Calculated properties

CoNa3O2 (P4_2/mnm, tetragonal)
functional: r2SCAN
electron effective mass: 1.40 electron masses